Simulation summary

Compound & Space group & Case & Method & Volume [Å³ per atom] \\
\hline
Al2PAs & R3m & +0.75% biaxial strain in the (0001) plane & PBE & 22 \\
ordered Sc$_{0.5}$Al$_{0.5}$BN$_2$ & Pm & - & PBEsol & 8 \\
SiGe & Imm2 & +1% biaxial strain in the (001) plane & GFN1-xTB (tight binding) & 23 \\
rubidium tetrachloroplatinate & P4/mmm & - & PBE & 32 \\